RhCuH2 (space group P3m1)
functional: r2SCAN
E$_{form}$: 0.04 eV per atom

Hf$_2$PdH$_2$ (space group I4/mmm)
functional: r2SCAN
E$_{form}$: -0.55 eV per atom

TlSrI₃ (space group R3̄)
functional: r²SCAN+rVV10
E$_{form}$: -1.42 eV per atom

WMoS$_4$ (space group P-6m2)
functional: HSE06+D3
E$_{form}$: -0.94 eV per atom

OsZn$_2$H$_6$ (space group Fm-3m)
functional: r²SCAN+rVV10
E$_{form}$: 0.04 eV per atom

CsK$_4$LiSb$_2$ (space group P6$_3$/mmc)
functional: r²SCAN+rVV10
E$_{form}$: -0.58 eV per atom

Li$_2$BaSrBi$_2$ (space group P-6m2)
functional: r²SCAN+rVV10
E$_{form}$: -1.02 eV per atom

NbV$_2$Sn (space group P4$_2$/mmc)
functional: r²SCAN+rVV10
E$_{form}$: -0.13 eV per atom